{"compound": "a-HfO2 (6.7 OH/nm²)", "system": "reaction [C6H6N]* + HfCpCl3 → Cl* + [C6H6N]Hf(C5H5)Cl2 (HfCpCl3 = trichloro(cyclopentadienyl)hafnium) at a full inhibitor layer of aniline (bound by aniline + OH* → C6H6N* + H2O; 4.2 per nm²), less one molecule per cell,, cell footprint 1.19 nm²", "method": "HSE06-D3(BJ)//r²SCAN+rVV10", "remark": "not checked against measurements; one patch of a glass that a learned potential made", "E(separated products) − E(separated reactants) [eV]": 0.29}
{"compound": "bare TiN(100)", "system": "reaction MoO2Cl2 → MoO2Cl* + Cl* at a full inhibitor layer of 1,3-diisopropylimidazol-2-ylidene (bound by IiPr → C9H15N2* + ½ H2; 1.7 per nm²), less one molecule per cell,, 1.78 nm² cell, gas at 10 Pa", "method": "transition-state theory on r²SCAN+rVV10", "remark": "not checked against measurements; its electronic state is in doubt; with estimated vibrations", "Arrhenius activation energy for reaction from the adsorbed state (400 °C) [eV]": 0.94, "log10(A / s⁻¹) for the reaction from the adsorbed state at 400 °C": 13.2, "log10 of the rate constant from the adsorbed state in s⁻¹ at 400 °C": 6.2, "log k_b (base 10, backward reaction, s⁻¹) at 400 °C": 9.9, "log₁₀ of the forward reaction rate per surface site (s⁻¹) at 400 °C, back reaction ignored": 4.2}